r2SCAN on HSE06 geometries run on monoclinic ZrO2, Sc_{Zr}–La_{Zr} pair, charge -1, spin 1/2, about C1 symmetry, nucleus: Sc with 7 O at 2.03 to 2.66 Å, part of the defect, 2.04 Å from the atom with the most spin (remark: not checked against measurements; this charge is never the stable one) finished: CQ(⁴⁵Sc) = 13.2 MHz
r2SCAN on HSE06 geometries run on AlN (aluminum nitride), V_{Al}–Sc_{Al} pair, charge -1, spin 1, about Cs symmetry, nucleus: Sc with 5 N at 1.96 to 2.73 Å, part of the defect, 4.32 Å from the atom with the most spin (remark: not checked against measurements) finished: CQ(⁴⁵Sc) = -29.0 MHz
PBEsol on HSE06 geometries run on GaN (gallium nitride), N_{i}–Sc_{Ga} pair, charge +1, spin 1, about Cs symmetry, nucleus: Sc with 6 N at 2.03 to 2.64 Å, part of the defect, 2.12 Å from the atom with the most spin (remark: not checked against measurements) finished: CQ(⁴⁵Sc) = -41.6 MHz
HSE run on monoclinic HfO2 (P2_1/c, No. 14), W_{Hf}–Sc_{Hf} pair, charge +2, spin 1/2, about C1 symmetry, nucleus: Sc with 7 O at 2.09 to 2.30 Å, part of the defect, 2.18 Å from the atom with the most spin (remark: not checked against measurements; the sign means little, as η is near 1) finished: CQ(⁴⁵Sc) = 9.58 MHz, quadrupole asymmetry parameter = 0.99
HSE run on 4H-SiC (P63mc), Sc on Si's site next to interstitial C, 4H polytype, charge -2, spin 1/2, on the quasi-cubic site of Si, about Cs symmetry, nucleus: Sc with 5 C at 2.09 to 2.17 Å, part of the defect, 2.09 Å from the atom with the most spin (remark: not checked against measurements; the sign means little, as η is near 1) finished: CQ(⁴⁵Sc) = 22.7 MHz, quadrupole asymmetry parameter = 0.97